Simulation summary

We ran r²SCAN on triclinic Cu₄GeZn (P1̄, No. 2) and found that its volume is 12.5 Å^3/atom.